Calculated properties

DFT (PBE) predicts that TiGe2N4 (R3m) (cell parameters taken from SnGe2N4) has an average distance from each atom to its closest neighbor of 1.990 Å and an average distance from the Ti site to the atoms in its nearest-neighbour shell of 2.054 Å. DFT (PBEsol) gives Mo6PtAl (Pm-3) (+2.25% [111] uniaxial strain, lateral dimensions fixed) an average distance from each atom to its closest neighbor of 2.527 Å, a shortest center-to-vertex distance in the Al coordination polyhedron of 2.761 Å and a maximum first-shell Al–neighbour separation r_max of 2.785 Å. r2SCAN meta-GGA gives Mg6SeTe5 (Cmmm) (+2.4% biaxial strain in (001), no Poisson relaxation) an average distance from each atom to its closest neighbor of 2.882 Å, a shortest center-to-vertex distance in the Te coordination polyhedron of 2.937 Å and a maximum first-shell Te–neighbour separation r_max of 3.340 Å. DFT (PBEsol) predicts that InScN2 (P3m1) (on the lattice of YScN2) has an average distance from each atom to its closest neighbor of 2.317 Å and a ⟨d⟩ from the In site to its 6 NNs of 2.369 Å. DFT (PBE) predicts that AgCuO4 (Imma) (+2% uniaxial strain along [010], other dimensions held) has an average distance from each atom to its closest neighbor of 1.960 Å, a shortest center-to-vertex distance in the O coordination polyhedron of 1.886 Å and a maximum first-shell O–neighbour separation r_max of 2.086 Å. DFT (PBEsol) predicts that PtSi (Pnma) (cell parameters taken from NiSi) has an average distance from each atom to its closest neighbor of 2.302 Å and a ⟨d⟩ from the Pt site to its 10 NNs of 2.466 Å. DFT (PBEsol) gives HfNb2TiO8 (Cmm2) (+4.5% biaxial strain in the (010) plane, other dimensions held) an average distance from each atom to its closest neighbor of 2.020 Å, a shortest center-to-vertex distance in the Nb coordination polyhedron of 1.961 Å and a maximum first-shell Nb–neighbour separation r_max of 2.196 Å. PBE+D3(BJ) gives 1T-PtSe2 (P-3m1) (-2.25% biaxial strain in the (0001) plane, other dimensions held) an average distance from each atom to its closest neighbor of 2.503 Å, a shortest center-to-vertex distance in the Pt coordination polyhedron of 2.503 Å and a maximum first-shell Pt–neighbour separation r_max of 2.503 Å.